DFT results

gallium antimonide (GaSb) (space group F-43m, cubic), coherent twin boundary on (111), rotation-type twin by HSE06 on r2SCAN geometries → change in electron potential energy across the fault in the direction of the cation face -0.008 eV